LaBiF6 (space group Amm2) by r2SCAN+SOC → spin-splitting energy ΔE (VB) 16 meV, conduction-band spin splitting Δc 48 meV, spin-splitting coefficient α for conduction electrons 0.35 eV Å
CsTlTiBr6 (space group P312) by r2SCAN+SOC → spin-splitting energy ΔE (VB) 140 meV, conduction-band spin splitting Δc 31 meV
Ra3Si6O9N4 (space group P3) by r2SCAN+SOC → spin-splitting energy ΔE (VB) 16 meV, conduction-band spin splitting Δc 0.00 meV
CsRb2Au3 (space group P4/mmm) by r2SCAN+SOC → spin-splitting energy ΔE (VB) 0.00 meV, valence-band spin-splitting constant 0.00 eV Å, conduction-band spin splitting Δc 0.00 meV, spin-splitting coefficient α for conduction electrons 0.00 eV Å
C₄₉H₂₆ (space group P1) by r2SCAN+SOC → spin-splitting energy ΔE (VB) 0.00 meV, conduction-band spin splitting Δc 0.00 meV
Cs₄Be₃O₅ (space group C2/c) by r2SCAN+SOC → spin-splitting energy ΔE (VB) 0.00 meV, valence-band spin-splitting constant 0.00 eV Å, conduction-band spin splitting Δc 0.00 meV, spin-splitting coefficient α for conduction electrons 0.00 eV Å
C₇H₁₀B₂O₅ (space group P1̄) by r2SCAN+SOC → spin-splitting energy ΔE (VB) 0.00 meV, valence-band spin-splitting constant 0.00 eV Å, conduction-band spin splitting Δc 0.00 meV, spin-splitting coefficient α for conduction electrons 0.00 eV Å
Bi₁₄MoO₂₄ (space group I4/m) by r2SCAN+SOC → spin-splitting energy ΔE (VB) 0.00 meV, valence-band spin-splitting constant 0.00 eV Å, conduction-band spin splitting Δc 0.00 meV, spin-splitting coefficient α for conduction electrons 0.00 eV Å
Cs2Al2Sb2O7 (space group P-3m1) by r2SCAN+SOC → spin-splitting energy ΔE (VB) 0.00 meV, valence-band spin-splitting constant 0.00 eV Å, conduction-band spin splitting Δc 0.00 meV, spin-splitting coefficient α for conduction electrons 0.00 eV Å
PbP₂O₇ (space group P2₁) by r2SCAN+SOC → spin-splitting energy ΔE (VB) 8 meV, conduction-band spin splitting Δc 0.00 meV
Sc₂(CN₂)₃ (space group C2/m) by r2SCAN+SOC → spin-splitting energy ΔE (VB) 0.00 meV, valence-band spin-splitting constant 0.00 eV Å, conduction-band spin splitting Δc 0.00 meV, spin-splitting coefficient α for conduction electrons 0.00 eV Å
SrAl₂O₄ (space group P6₁22) by r2SCAN+SOC → spin-splitting energy ΔE (VB) 0.00 meV, conduction-band spin splitting Δc 0.00 meV
Tl2AgCuI4 (space group I-42m) by r2SCAN+SOC → spin-splitting energy ΔE (VB) 30 meV, valence-band spin-splitting constant 0.14 eV Å, conduction-band spin splitting Δc 12 meV, spin-splitting coefficient α for conduction electrons 0.28 eV Å
AlAsS₃ (space group C2/m) by r2SCAN+SOC → spin-splitting energy ΔE (VB) 0.00 meV, valence-band spin-splitting constant 0.00 eV Å, conduction-band spin splitting Δc 0.00 meV, spin-splitting coefficient α for conduction electrons 0.00 eV Å
TiSnTe₆ (space group C2/m) by r2SCAN+SOC → spin-splitting energy ΔE (VB) 0.00 meV, valence-band spin-splitting constant 0.00 eV Å, conduction-band spin splitting Δc 0.00 meV, spin-splitting coefficient α for conduction electrons 0.00 eV Å
Al₂(SeO₃)₃ (space group P6₃/m) by r2SCAN+SOC → spin-splitting energy ΔE (VB) 0.00 meV, valence-band spin-splitting constant 0.00 eV Å, conduction-band spin splitting Δc 0.00 meV, spin-splitting coefficient α for conduction electrons 0.00 eV Å
ZrP₂S₈ (space group P4̄n2) by r2SCAN+SOC → spin-splitting energy ΔE (VB) 1 meV, conduction-band spin splitting Δc 0.00 meV
C₁₄H₁₂BrF₃O₂ (space group P2₁) by r2SCAN+SOC → spin-splitting energy ΔE (VB) 0.00 meV, conduction-band spin splitting Δc 0.00 meV
Li₂GeV₂SiO₁₀ (space group Pm) by r2SCAN+SOC → spin-splitting energy ΔE (VB) 0.00 meV, conduction-band spin splitting Δc 0.00 meV
C6H9ClN2 (space group P-1) by r2SCAN+SOC → spin-splitting energy ΔE (VB) 0.00 meV, valence-band spin-splitting constant 0.00 eV Å, conduction-band spin splitting Δc 0.00 meV, spin-splitting coefficient α for conduction electrons 0.00 eV Å
Ta₄OTe₉I₄ (space group C2/c) by r2SCAN+SOC → spin-splitting energy ΔE (VB) 0.00 meV, valence-band spin-splitting constant 0.00 eV Å, conduction-band spin splitting Δc 0.00 meV, spin-splitting coefficient α for conduction electrons 0.00 eV Å
Ca₂RhNbO₆ (space group P2₁/c) by r2SCAN+SOC → spin-splitting energy ΔE (VB) 0.00 meV, valence-band spin-splitting constant 0.00 eV Å, conduction-band spin splitting Δc 0.00 meV, spin-splitting coefficient α for conduction electrons 0.00 eV Å
BaSiB2Se6 (space group P1) by r2SCAN+SOC → spin-splitting energy ΔE (VB) 9 meV, valence-band spin-splitting constant 0.20 eV Å, conduction-band spin splitting Δc 0.00 meV, spin-splitting coefficient α for conduction electrons 0.07 eV Å
C₈H₆CuN₃ (space group P2₁/c) by r2SCAN+SOC → spin-splitting energy ΔE (VB) 0.00 meV, valence-band spin-splitting constant 0.00 eV Å, conduction-band spin splitting Δc 0.00 meV, spin-splitting coefficient α for conduction electrons 0.00 eV Å